Simulation summary

| compound | space group | system | functional | remark | result |
|---|---|---|---|---|---|
| Zr2CuS4 | I41/amd | neutral Cu vacancy, 28-atom cell, from the pure elements | HSE06 | doubtful: it includes the strain energy of another functional's geometry | ΔE_f -0.02 eV |
| orthorhombic BaDy₂NiO₅ | Immm | (100) slab, 3.7 Å slab | PBEsol | - | surface energy per unit area 1.01 J/m2 |
| YScInAl | F-43m | neutral Y vacancy, 32-atom cell, from the pure elements | PBEsol | - | ΔE_f 1.12 eV |
| orthorhombic BaSr₂Zn₄ | Immm | (100) slab, 8.8 Å slab | r2SCAN | - | WF 2.76 eV |
| rhombohedral Fe₅Pt | R3̄m | (112̄0) slab, 5.8 Å slab | r2SCAN | not the ground state | surface energy per unit area 1.42 J/m2 |
| Y8PSe4S3 | R-3m | neutral Se interstitial, 32-atom cell, from the pure elements | r2SCAN+SOC | doubtful: it includes the strain energy of another functional's geometry | ΔE_f 2.59 eV |
| tetragonal Ba₃SrCa₂ | P4/mmm | (110) slab, 6.6 Å slab | WC | - | surface energy per unit area 0.57 J/m2 |
| trigonal CsHgTlCl₆ | P312 | (112̄0) slab, 3.4 Å slab | N12-SX | - | calculated lowest direct bandgap 4.328 eV |
| hexagonal LaSF | P6̄m2 | Se_F, 1 out of 18 | RS-DDH | - | net magnetic moment of the simulation cell (spin only) 1 Bohr magnetons; maximum atom-resolved spin moment 0.288 Bohr magnetons |
| monoclinic ZnInGaSe₂Te₂ | C2 | - | r2SCAN | - | volume per atom 29.5 Å³ per atom |
| PdCoO₂ delafossite | - | Nb_Co, doped with 25% niobium | WC | doubtful: the average over energy may be far from the value at the Fermi level itself, and can even change the other way | N(E) within ~0.4 eV of E_F 0.494 states/eV per atom |
| tetragonal LaIrCoP₂ | I4̄m2 | neutral Cᵢ, 25-atom simulation cell, with respect to the elemental phases | HSE06 | doubtful: it includes the strain energy of another functional's geometry | ΔE_f 0.45 eV |